Q: What does PET-MAD-S 1.6 (machine-learned potential) give for Pt5Se2S2 (Pc)?
A: The bulk modulus B is 140 GPa.

Q: What does PBEsol give for B2 thorium monoantimonide?
A: The density of states N(E) averaged over approximately EF ± 0.2 eV is 0.976 states/eV per atom and the mean Fermi velocity ⟨vF⟩ is 4.105 10⁵ m/s.

Q: What does PBEsol give for ScMoC2 (P6_3/mmc)?
A: The density of states N(E) averaged over approximately EF ± 0.2 eV is 0.624 states/eV per atom, the modulus of rigidity (Hill average) is 112.7 GPa, the Hill Young's modulus EH is 295.2 GPa, the stiffness matrix element C11 is 452.0 GPa, the stiffness matrix element C12 is 129.3 GPa and the stiffness matrix element C13 is 186.9 GPa.

Task: estimate the PBEsol result for Mg4La2NdAg4 (Immm).
Answer: mass per unit volume 5.966 g cm⁻³, ⟨dNN⟩ 2.908 Å, a 4.400 Å, length of lattice vector b 8.030 Å, c lattice constant 14.98 Å and mean separation ⟨d⟩ between lanthanum and its 13 closest neighbors 3.343 Å

Q: What does PBEsol give for a neutral Si vacancy in BaCuSi2O6 (I4/mmm) (40-atom cell)?
A: The net spin magnetic moment per cell is 0.000 Bohr magnetons and the maximum local spin moment is 0.059 Bohr magnetons.

Task: estimate the r2SCAN result for a neutral palladium-on-tin antisite defect (Pd_Sn) in Pd2AuSn (P4/mmm) (calculated in a cell of 32 atoms).
Answer: density of states N(E) averaged over approximately EF ± 0.4 eV 0.417 states/eV per atom

Q: What does HSE06 give for the rhombohedral perovskite barium cerate (11-20) surface (6.2 Å slab)?
A: The conduction band minimum below the vacuum level is 1.76 eV.

Task: estimate the r2SCAN result for the Zr4NiP (101) surface (P4/mcc) (8.1 Å slab).
Answer: density of states N(E) averaged over approximately EF ± 0.2 eV 0.908 states/eV per atom

Q: What does HSE06 give for a neutral platinum-on-selenium antisite defect (Pt_Se) (site 3 of 5) in ordered PtS0.25Se1.25Te0.5 (P1) (pure-element reservoirs, 24-atom supercell) (remark: doubtful: it includes the strain energy of another functional's geometry)?
A: The defect formation energy is 0.86 eV.

Q: What does r²SCAN+SOC give for the (11-20) surface of Mg4RhAu2Ag (R-3m) (11.3 Å film) (remark: doubtful: it includes the strain energy of another functional's geometry)?
A: The surface energy per unit area is 1.09 J m-2.

Q: What does HSE06 give for the Ti2N2S (010) surface (Cmc2_1) (8.9 Å slab)?
A: The conduction band minimum below the vacuum level is 3.82 eV.

Q: What does LDA give for the Y2Ni3B6 (010) surface (Cmmm) (12.9 Å slab) (remark: doubtful: it includes the strain energy of another functional's geometry)?
A: The surface energy per unit area is 3.03 J m-2.

Q: What does HISS+SOC give for CsKZnSn (P21/m)?
A: The calculated largest gap near EF is 0.591 eV and the calculated ε(lowest unoccupied) − ε(highest occupied) is 0.591 eV.

Q: What does r2SCAN give for a neutral vacancy on the scandium sublattice (V_Sc) (4-fold site) in Sc5Se4 (I4/m) (calculated in a cell of 27 atoms)?
A: The average nearest-neighbor outward relaxation at the defect site is -0.015 Å and the largest atomic shift in the host crystal is 0.218 Å.

Task: estimate the r2SCAN result for V2MoMn (Fm-3m).
Answer: bulk modulus B 243 GPa

Task: estimate the PBEsol result for the PdSeI2 (110) surface (P-1) (10.7 Å slab).
Answer: ⟨dNN⟩ 2.532 Å, vertical distance between the film's topmost and bottommost nuclei 10.38 Å and min. internuclear distance 2.397 Å

Q: What does HISS give for a free-standing 2D crystal of copper sulfate (P2_1/m) (1 ML) (remark: not the ground state)?
A: The magnetic moment per atom is 0.17 μB per atom.

Task: estimate the PBEsol result for the (110) surface of Hf5Rh4Zn (P4/mmm) (9.3 Å film).
Answer: density of states N(E) averaged over approximately EF ± 0.2 eV 0.663 states/eV per atom

Task: estimate the r2SCAN result for the scandium(III) telluride (010) surface (C2/c) (6.1 Å slab).
Answer: calculated lowest direct bandgap 1.195 eV

Task: estimate the r2SCAN result for the Sr2NiCu (10-10) surface (P6_3/mmc) (7.2 Å slab).
Answer: ⟨dNN⟩ 2.665 Å, vertical distance between the film's topmost and bottommost nuclei 6.003 Å and min. internuclear distance 2.328 Å

Q: What does PBEsol give for the Ru4FeIr4 (101) surface (I4/mmm) (3.4 Å slab)?
A: The ⟨dNN⟩ is 2.468 Å, the vertical distance between the film's topmost and bottommost nuclei is 2.116 Å and the min. internuclear distance is 2.453 Å.

Task: estimate the r²SCAN+D3(BJ) result for the MgAg3Ga3 (10-11) surface (R-3) (12.2 Å slab).
Answer: density of states N(E) averaged over approximately EF ± 0.2 eV 0.320 states/eV per atom

Q: What does r2SCAN give for InNiSb (F-43m) (remark: doubtful)?
A: The density of states N(E) averaged over approximately EF ± 0.4 eV is 0.318 states/eV per atom.

Task: estimate the r2SCAN result for the YPd2Si2 (100) surface (I4/mmm) (8.2 Å slab) (remark: doubtful).
Answer: density of states N(E) averaged over approximately EF ± 0.2 eV 0.539 states/eV per atom